crystal; space group; case; experiment; theory; remark; result
Fe2Co3Ni3; R-3m; -; -; SevenNet-0 (machine-learned potential); -; cell volume per atom 11 A^3/atom
gamma-indium sulfide; P-3m1; ε_biax = +1% in the (0001) plane; In2S3 (γ, P-3m1): optical gap 1.44 eV (300 K, Sb-doped, absorption); HSE06@PBE; -; theoretical energy band gap 1.2 eV
tetragonal BeFeNi2; P4/mmm; -; -; PBE; -; net spin moment 0.8 Bohr magnetons per atom
tetragonal CrMoO6; P4mm; -; -; PET-OMat-S (machine-learned potential); without LO-TO splitting; highest Γ-point phonon frequency 1022 cm^-1